When the InGaP (93.75% In)/In₀.₄₃₇₅Al₀.₅₆₂₅As₀.₉₃₇₅P₀.₀₆₂₅ heterojunction grown on InP(001) is calculated with HSE06+SOC, the electron barrier from the first layer into the second is 0.336 eV, the hole barrier from the first layer into the second is -0.126 eV, the computed first layer's gap is 1.365 eV and the computed second layer's gap is 1.575 eV.
We ran r2SCAN+rVV10 on a P-4m2 Si₃Ge(112) [diamond structure (110)]/F-43m GaAs(110) stack and found that its work of separation is 2.35 J/m², its shortest distance across is 2.39 Å and its interface dipole is 0.22 eV.
We ran HSE06 on Zn in place of Ga at the interface of Pd(001) on GaN(0001) (1.42×10¹⁴ per cm²) (remark: the reference site may not be converged; a lone dopant may differ; an idealized interface; the same calculation in r2SCAN failed its lab check on Si and Ge) and found that its segregation energy (from the interior of GaN) is -1.19 eV.
When Sb-doped Er₃Si₅(11-21)/Si(001) interface (Sb on Si site) (0.42×10¹⁴ per cm²) is calculated with r2SCAN (remark: a nearly equal site gives another shift; an idealized interface; this method failed its lab check), the shift of the electron barrier (doped less clean) is -0.09 eV.
When a P4/mmm TiAl(101)/P6₃/mmc LiO(10-10) stack is calculated with r2SCAN+rVV10, the shortest distance across is 1.77 Å and the interface dipole is 1.92 eV.
We ran HSE06+SOC on the InAsSb (37.5% Sb)/GaSb heterojunction grown on GaSb(110) and found that its electron barrier from the first layer into the second is 0.683 eV, its hole barrier from the first layer into the second is -0.166 eV, its computed first layer's gap is 0.076 eV and its computed second layer's gap is 0.593 eV.
When largely disordered LuRu deposited on a-ZrO₂, with 2 O/nm² at the interface is calculated with r2SCAN with HSE06 band edges (remark: a learned potential made the glass; doubtful), the hole barrier is 4.124 eV.
We ran r2SCAN+rVV10 on P21/c Ba3P14(010) on P42/mnm MnF2(100) and found that its work of separation is 0.60 J/m², its shortest distance across is 2.52 Å and its interface dipole is -0.79 eV.
We ran r2SCAN+rVV10 on C2/m NbTe2(20-1) on Fm-3m Cu(111) and found that its work of separation is 1.29 J/m², its shortest distance across is 2.55 Å and its contact potential is 0.17 eV.
When S occupying the Si site at the junction of C49 TiSi₂(010) with Si(001) (1.69×10¹⁴ per cm²) is calculated with HSE06 (remark: a nearly equal site gives another shift; the contact is strongly strained; an idealized interface; the same calculation in r2SCAN failed its lab check), the energy relative to the main interface site (in place of Si, in the interior of Si) is 3.39 eV, the energy relative to the main interface site (in place of Si, in the third atomic layer of Si) is 2.03 eV, the energy relative to the main interface site (in place of Si, in the first atomic layer of C49-TiSi2) is 0.00 eV and the energy relative to the main interface site (in place of Si, in the interior of C49-TiSi2) is 2.57 eV.
We ran r2SCAN+rVV10 with HSE06 band edges on the monolayer h-BN/Re(0001) interface and found that its electron barrier is 2.074 eV and its hole barrier is 3.547 eV.
We ran r2SCAN with HSE06 band edges on LaRu2 on AlN(0001) (remark: this method failed its lab check) and found that its electron barrier is 2.63 eV and its hole barrier is 2.98 eV.
When an Im-3m Mo(110)/P2₁/c SrBiO₃(10-1) stack is calculated with r2SCAN+rVV10, the shortest distance across is 2.02 Å and the interface dipole is 1.22 eV.
We ran r2SCAN on GdSi₂ on a Si(110) substrate, with Sn segregated at the interface and found that its interface energy is 0.73 J/m².
When largely disordered HfNi on amorphous ZrO2 with 2 O/nm² between them is calculated with r2SCAN (remark: a learned potential made the glass; this method failed its lab check), the effective work function is 3.492 eV.
When an Im-3m Fe(111)/P6₃/mmc GaS(0001) stack is calculated with r2SCAN+rVV10 (remark: this method failed a lab check: work of separation), the work of separation is 0.94 J/m².
We ran r2SCAN+rVV10 with HSE06 band edges on Pmc2₁ ScAlN₂(110) [wurtzite (10-10)] with a P3₁21 AlAsO₄(01-12) overlayer and found that its valence offset (film less substrate) is -3.50 eV and its conduction offset (film less substrate) is -1.48 eV.
We ran HSE06 on Al_Ga substitutional defect at the interface between Au(001) and GaAs(001) (1.56×10¹⁴ per cm²) (remark: an idealized interface; the same calculation in r2SCAN failed its lab check on Si and Ge) and found that its segregation energy (from the interior of GaAs) is -0.12 eV.
We ran r2SCAN+rVV10 on an I4₁/amd CaCrO₄(100)/P2₁/m V₂O₅(001) stack and found that its work of separation is 0.36 J/m², its shortest distance across is 2.55 Å and its interface dipole is 0.42 eV.
When Pnma Co2Si(100) on Pnma Ca3SiO(110) is calculated with r2SCAN+rVV10 with HSE06 band edges (remark: this method failed a lab check: a barrier's change between two metals on one substrate), the electron barrier is 0.88 eV and the hole barrier is -0.33 eV.
When CuZn(110) in contact with Al-terminated Nb₂AlC(0001) is calculated with r2SCAN+rVV10, the work of separation is 2.88 J/m², the work of adhesion (at most twice the metal's surface energy) is 2.88 J/m², the contact angle is 39 degrees and the spacing is 2.16 Å.
When Ba0.5Sr0.5HfO3/Ba0.5Pb0.5Zr0.5Sn0.5O3 on Ba0.5Sr0.5HfO3(001) is calculated with a dielectric-dependent hybrid+SOC (remark: this method failed a lab check: barrier for electrons), the electron barrier from the first layer into the second is -0.770 eV.
When MgNb on amorphous SiO2 is calculated with r2SCAN (remark: a learned potential made the glass), the effective work function is 3.492 eV and the work function of the parted electrode is 3.333 eV.
We ran r2SCAN+rVV10 with HSE06 band edges on I-42m Cu₂CdSnS₄(001) with a Fm-3m NaCl(100) overlayer and found that its valence offset (film less substrate) is -2.62 eV and its conduction offset (film less substrate) is 2.99 eV.
We ran r2SCAN+rVV10 on a Pnma SrZrO₃(010)/Pnma SrRuO₃(010) stack (remark: this method missed its lab check) and found that its static permittivity of the film's bulk crystal along the normal is 36.0 and its electronic permittivity of the film's bulk crystal along the normal is 4.25.
When a P2₁/c HfO₂(11-1)/Fm-3m ZrN(100) stack is calculated with r2SCAN+rVV10 (remark: this method missed its lab check), the static permittivity of the film along the normal is 16.8.
We ran r2SCAN on ZrBi on AlN(000-1) and found that its interface energy is 1.80 J/m².
When P6/mmm LaZn₅(0001) deposited on P-3m1 CaZn₂P₂(0001) is calculated with r2SCAN+rVV10 with HSE06 band edges (remark: this method failed a lab check: a barrier's change between two metals on one substrate), the electron barrier is 0.91 eV and the hole barrier is 0.59 eV.
We ran r2SCAN+rVV10 on a P6₃/mmc MoS₂(0001)/P4₂/mnm SnO₂(101) stack and found that its work of separation is 0.45 J/m², its shortest distance across is 2.88 Å and its interface dipole is -0.57 eV.
When P6/mmm NbAu2(11-20) on P21/c Ba3As14(010) is calculated with r2SCAN+rVV10 with HSE06 band edges (remark: this method failed a lab check: a barrier's change between two metals on one substrate), the electron barrier is 1.15 eV and the hole barrier is 0.61 eV.
When LaCu₂ on a GaN(0001) substrate is calculated with r2SCAN with HSE06 band edges (remark: this method failed its lab check), the electron barrier is 0.59 eV and the hole barrier is 2.56 eV.
We ran r2SCAN with HSE06 band edges on largely disordered RuZr deposited on a-HfO₂, with 7 O/nm² at the interface (remark: a learned potential made the glass; doubtful) and found that its hole barrier is 4.281 eV.